At the r2SCAN with HSE06 band edges level, an interstitial magnesium atom in cubic zinc monoselenide (remark: a further charge may be stable; a lower state may be missing) shows a maximum stable charge state of 2 e and a minimum stable charge q_min of 0.00 e.
According to RPBE-D3//r2SCAN+rVV10, NEtMe2 adsorbed on α-cristobalite SiO2(101) with 4.9 single silanols per nm² (coverage 0.61 per nm², intact) (remark: the same calculation in r2SCAN+rVV10 missed its lab check) has an E_slab+ads − E_slab − E_ads,free of -0.93 eV.
At the rev-vdW-DF2 level, Ta(HCl)(NH)Cl4 adsorbed on the N termination of epsilon-TaN(10-11) shows a closest Ta(ads)–N(surf) contact of 1.94 Å, a nearest-neighbor distance from adsorbate Ta to surface Ta of 3.00 Å, a closest Cl(ads)–Ta(surf) contact of 2.50 Å, a closest N(ads)–Ta(surf) contact of 2.25 Å, a max. Ta-Cl bond length (adsorbate) of 2.84 Å and a chlorine–hydrogen bond length in the adsorbate of 1.32 Å.
According to detailed balance with unit sticking on rev-vdW-DF2, SiI2 adsorbed on Ni/Si-terminated NiSi(010) (axes b < a < c) (remark: this method missed its lab check on binding energies) has a log₁₀ of the desorption rate coefficient in s⁻¹ at 200 °C of -14.8, a log₁₀ of the desorption rate coefficient in s⁻¹ at 300 °C of -9.3 and a log₁₀ of the desorption rate coefficient in s⁻¹ at 400 °C of -5.4.